r2SCAN+rVV10 predicts that the reaction HfCp(NMe2)3 → C11H22HfN3* + H* (by C-H scission; HfCp(NMe2)3 = (cyclopentadienyl)tris(dimethylamido)hafnium) at a full inhibitor layer of methanethiol (bound by MeSH → CH3S* + ½ H2; 8.1 per nm²), less one molecule per cell, on clean W(110) surface (1.48 nm² cell) (remark: an unconfirmed saddle; the reference layer relaxed to a lower form) has a partial charge of the reacting W atom at the transition state from Bader analysis of 0.26 e, a partial charge of the reacting C atom at the transition state from Bader analysis of 0.48 e and a partial charge of the reacting H atom at the transition state from Bader analysis of -0.30 e.